Computed values

r²SCAN predicts that VTa₈Zr₇C₁₆ (P-1, No. 2) has a bulk modulus of 276 GPa.